Simulation summary

Task: estimate the LAK ΔSCF on r²SCAN geometries result for a W atom (bonded to 1 C at 1.92 Å, 2 O at 2.00 to 2.15 Å and 5 W at 2.71 to 3.40 Å; bonded to the added C; 0.3 Å outside the electrode's outer plane that the polarization points towards) at C on O's site (in the electrode's outer plane that the polarization points towards) in a stack of orthorhombic Hf0.5Zr0.5O2 capacitor with W(001) electrodes and 6.0 excess oxygen atoms per nm² (remark: atoms' shifts narrowly missed their lab check; one small model of the interface; the stack has a lower, rebuilt form; atoms move off their sites).
Answer: W 4f chemical shift relative to the same atom in the absence of the defect 0.05 eV

Q: What does PBEsol ΔSCF on r²SCAN geometries give for the W(Hf)–Sr(Hf) complex in monoclinic HfO2 (P2_1/c) (charge 0, atom: W with 7 O at 1.83 to 2.25 Å, part of the defect) (remark: such values missed their lab check, which had only other elements)?
A: The W 4f core-level binding energy shift relative to substitutional W on the Hf site in charge state +2 is -0.55 eV.

Task: estimate the HSE06 ΔSCF on HSE06+D3(BJ) geometries result for a W atom (bonded to 1 H at 1.86 Å and 5 Se at 2.50 to 2.53 Å; bonded to the added H; 3.1 Å into the monolayer WSe2 from the other interface) at a Se vacancy with added 2 H (charge -1; spin moment 1 μB; 2.0 Å into the monolayer WSe2 from the interface) in a stack of monolayer WSe2 capped with amorphous HfO2 (remark: atoms' shifts narrowly missed their lab check; one small model of the interface; the mean of any spin-split line).
Answer: W 4f core-level binding energy shift, referenced to the mean line inside monolayer WSe2 without the defect -0.52 eV